The neutral Mo vacancy (Vac_Mo) (next to 6 S) in trigonal MoVS3Se [P3m1] (36-atom cell, from the pure elements) was studied in MACE-MPA-0 (machine-learned potential) (remark: doubtful: it includes the strain energy of another functional's geometry), where its formation energy equals 5.59 eV.

triclinic NbW3Se5Te3 [P1] was studied in rMS-RPBEl, where its DOS near E_F (about ±0.4 eV) equals 0.437 states/eV per atom.

The (11-20) surface of hexagonal Ba2Ag2AsSb [P-6m2] (9.4 Å film) was studied in HISS, where its theoretical smallest direct gap equals 1.205 eV.

Within r²SCAN, monoclinic Ba8Ga3FeSe4 [Cm] is found to have a ΔH_f of -1.27 eV atom⁻¹.

A Zr-on-Pd substitution (Zr_Pd) in B2 PdCu [Pm-3m] (1 in 16) was studied in GGA-PBEsol, where its substitution energy equals -1.73 eV.

Within HSE, the (100) surface of tetragonal LaRh2P2 [P4/nmm] (12.5 Å film) is found to have a theoretical bandgap energy of 0.00 eV.

Within LDA, an O-on-P substitution (O_P) (next to 3 Al and 1 In) in monoclinic InAl3P2As2 [Cm] (1 in 8) (remark: doubtful: the moment doesn't fit the electron count, so bands are partly filled on this k-mesh) is found to have a total spin moment m_s of the cell of 0.747 μB and a max. atomic spin moment m_s of 0.369 μB.

Within BLYP, the (100) surface of tetragonal W2IrRh [I4/mmm] (5.8 Å film) (remark: doubtful: it includes the strain energy of another functional's geometry) is found to have a surface energy per unit area of 2.68 J/m2.

Within GGA-PBEsol, a Sb-on-Si substitution (Sb_Si) in tetragonal Fe6CoSi [P4/mmm] (1 in 4) is found to have a total spin moment m_s of the cell of 57.04 μB and a max. atomic spin moment m_s of 2.465 μB.

The neutral Sc vacancy (V_Sc) (site 5 of 6) in monoclinic Sc6InAlN8 [Cm] (32-atom cell) was studied in r²SCAN, where its mean radial displacement of the defect's first coordination shell (positive outward) equals 0.141 angstrom and its largest host-atom relaxation distance equals 0.152 angstrom.

Within PET-OMat-S (machine-learned potential), a neutral native Nb interstitial (Nb_i) in orthorhombic Ag3NbSe2Te2 [Cmm2] (32-atom cell, from the pure elements) is found to have a formation energy of 1.17 eV.

Within PBEsol+DMFT, neutral Se on the vanadium site (Se_V) (site 2 of 3) in monoclinic V5Se8 [C2/m] (26-atom cell) is found to have a highest long-lived on-site d-electron moment in the paramagnetic (PM) phase of 1.855 μB and a maximum instantaneous local moment of a d shell of 2.385 μB.

The neutral Sc vacancy (V_Sc) in tetragonal MgSc2InN [P4/mmm] (30-atom cell) was studied in r²SCAN, where its DOS near E_F (about ±0.4 eV) equals 0.319 states/eV per atom.

The (010) surface of monoclinic VMo4 [C2/m] (4.4 Å film) was studied in HSEsol+SOC, where its theoretical bandgap energy equals 0.00 eV.

A (001)-oriented film of Ta4NbC5 (about 9 Å thick, with Ti for the outermost Ta) was studied in HSE, where its DOS near E_F (about ±0.2 eV) equals 0.155 states/eV per atom.

orthorhombic Sc4Zn6SiGe [Fmm2] was studied in LDA, where its DOS near E_F (about ±0.4 eV) equals 0.546 states/eV per atom.